Q: What does r²SCAN+rVV10 give for LiPbLaCl6 (P-31c)?
A: The unsigned quadrupole coupling constant (QCC) of Cl is 11.1 MHz and the max. NQR freq. (Cl) is 5.96 MHz.

Task: estimate the r²SCAN+rVV10 result for C17H15BrO3S (P-1).
Answer: C 2p electron count per atom (filled states) 2.8, centroid of the occupied C 2p PDOS (E_VBM = 0) -4.77 eV, H 1s electron count per atom (filled states) 0.7, centroid of the occupied H 1s PDOS (E_VBM = 0) -5.27 eV, O 2p electron count per atom (filled states) 4.6 and centroid of the occupied O 2p PDOS (E_VBM = 0) -4.14 eV